DFT results

* Ta3B4 (tantalum boride) in Immm, No. 71, molybdenum at the tantalum position (12-fold site), 1 of 15 replaced: rev-vdW-DF2 (remark: doubtful: it includes the strain energy of another functional's geometry) substitutional energy 1.3 eV
* Ti3VC3 in Cmcm, Hf substituting for Ti (site 2 of 2), 1 in 12: BEEF-vdW (remark: doubtful: it includes the strain energy of another functional's geometry) substitutional energy 0.1 eV
* Mg2SiO4 in P-3m1, No. 164, palladium at the magnesium position (site 1 of 2), 1 of 8 replaced: DFT-HSE06 substitutional energy 5.5 eV
* Ti7WC6N2 in Pm, Hf substituting for Ti (site 1 of 7), 1 in 14: r2SCAN+rVV10 substitutional energy 0.3 eV
* Si3C in P-6m2, No. 187, nitrogen at the carbon position, 1 of 8 replaced: DFT (LDA) substitutional energy -0.6 eV
* orthorhombic PdSi, cadmium at the palladium position, 1 of 16 replaced: DFT-r2SCAN substitutional energy 2.8 eV
* MgGd3O in R-3m, Zn substituting for Mg, 1 in 6: DFT-PBEsol substitutional energy -0.3 eV
* TeAsCl, oxygen at the chlorine position in a sheet, 1 of 12 replaced: DFT-HSE06 (remark: doubtful: it includes the strain energy of another functional's geometry) substitutional energy 0.6 eV
* Ba2Au3CuAs4 in C222, Cd substituting for Au (5-fold site), 1 in 9: OFR2 (remark: doubtful: it includes the strain energy of another functional's geometry) substitutional energy 0.3 eV
* Ta2WMoSe8 (tantalum tungsten molybdenum selenide) in P1, No. 1, antimony at the selenium position (site 7 of 8), 1 of 16 replaced: optB88-vdW (remark: doubtful: it includes the strain energy of another functional's geometry) substitutional energy 2.2 eV
* La3ZnAlS7 (lanthanum zinc aluminum sulfide) in P63, No. 173, lutetium at the lanthanum position, 1 of 12 replaced: DFT-HSE06 (remark: doubtful: the cell isn't fully relaxed) substitutional energy 1.0 eV
* CdSiP2 in I-42d, Sb substituting for Si, 1 in 8: PET-OMat-S (machine-learned potential) substitutional energy 1.8 eV